Computed values

| compound | case | method | remark | d(Ti–O) between the attacked and leaving atoms [Å] | interatomic distance from the attacked Ti center to the F of the reacting molecule [Å] | F(molecule)–H(transferred) distance [Å] | r(leaving O···transferred H) [Å] |
|---|---|---|---|---|---|---|---|
| amorphous SrTiO3 | reaction Ti-O + HF → Ti-F + H-O of one molecule with one Ti-O bond, at one 1.84 Å bond picked for a low product, with the attacked Ti bonded to 5 O, and the leaving O to 1 Ti and 4 Sr at angles of 89°, 95°, 105° and 159° to the bond, in the product | r2SCAN+rVV10 | a learned potential made the glass; other bonds change too; the molecule falls apart with no barrier; the attacked bond doesn't fully break | 2.29 | 2.11 | 3.15 | 0.97 |